tetragonal ScTe [P4/nmm, #129]
functional: r2SCAN+rVV10
net magnetization: 0.00 μ_B/atom